Computed values

amorphous oxide with a metal composition of In:Ga:Zn = 4:1:1, O atom (neighbours Zn at 2.05 Å (which has 6 O), In at 2.11 Å (5 O), In at 2.15 Å (5 O), In at 2.25 Å (6 O)), defect-free, melt-quenched sample 1, broadened by 1 eV, energy scale aligned to the experimental peak of ZnO / LAK with a full core hole on r²SCAN geometries (remark: such values missed their lab check; a learned potential made the glass) / oxygen K-edge XAS onset (0.25 Mb cross-section threshold): 531.85 eV / O K-edge XAS centroid (528–548 eV): 538.34 eV / energy of the 1st of 2 peaks in the oxygen K-edge X-ray absorption spectrum: 534.2 eV / O K-edge XAS peak position (peak 2 of 2): 536.9 eV